## Ra2AgO4 (space group I4/mmm)
PBEsol with the coupling to phonons results
γ: 4.60 mJ/(mol K²)